Computed values

Formula & Symmetry & Case & experiment & Functional & Remark & Result \\
\hline
Ti4GeSi7 & P-1, no. 2 & (2-13)-oriented surface & - & r2SCAN+rVV10 & - & surface energy 1.8 J/m2 \\
Ni9O10 & P-1, no. 2 & - & - & the filling of voids (a learned potential's choice of filling) & - & Li atoms taken up per formula unit 1 \\
Ba3Ca2Si2N6 & C2/c, no. 15 & - & - & r2SCAN meta-GGA & - & density 4.69 g/cm³; energy above competing phases -35 meV/atom; cohesive energy 4.95 eV/atom \\
ScTiO & P4/nmm & - & - & r2SCAN meta-GGA & - & elongation of the equilibrium shape 1; flatness of the equilibrium shape 1.17; share of the equilibrium shape on its main form of face 46 %; mean surface energy of the equilibrium shape 1.378 J/m²; formation energy of a 5 nm particle -1.956 eV per atom \\
MnFe2Sn3 & Cmmm, no. 65 & - & - & r2SCAN meta-GGA & 47% if the elements aren't told apart & share of the equilibrium shape on its main form of face 31 % \\
Hf2ZrC2 & C2/m, no. 12 & (10-1)-oriented surface & - & the study of adsorption in HSE06 (starting from r2SCAN's structures) & - & adsorption energy of CO by HSE06 -3.937 eV \\
defect chalcopyrite mercury gallium selenide & I-4, no. 82 & - & density = 6.1 g/cm³ (direct experimental density, not x-ray) & r2SCAN meta-GGA & - & density 5.95 g/cm³; energy above competing phases -31 meV/atom; cohesive energy 2.93 eV/atom \\
Mg6GeO8 & Fm-3m & - & - & r2SCAN meta-GGA & - & shear modulus 113 GPa; Young's modulus 272 GPa \\